Pd (Im3̄m, cubic) by DFT-PBEsol -> electronic DOS in a window of about ±0.2 eV centered on the Fermi energy 1.247 states/eV per atom, average Fermi velocity 4.927 10⁵ m/s, ΔE vs. HCP 13.95 meV per atom